DFT results

polar orthorhombic hafnia in Pca21, orthorhombic, Vac_O–Ti_Hf / r2SCAN meta-GGA / metastable (0/1+) level relative to the valence band maximum 3.24 eV / metastable (1-/0) level relative to the valence band maximum 3.68 eV / metastable (3-/2-) level relative to the valence band maximum 4.67 eV / metastable (4-/3-) level relative to the valence band maximum 4.89 eV